Calculations on a B–Zr defect pair (B$_\text{Al}$–Zr$_\text{Al}$) in w-AlN (charge 0, spin 1/2, about C1 symmetry, nucleus: Al with 4 N at 1.85 to 1.90 Å, 3.25 Å from the atom with the most spin) with hybrid DFT (HSE06) (remark: the isotropic part lacks core polarization) yield a smallest-magnitude principal value of the ²⁷Al hyperfine tensor of 29.5 MHz, an aluminum-27 A-tensor principal value ranked second by magnitude of 29.9 MHz and a largest-magnitude principal component of A(²⁷Al) of 35.1 MHz.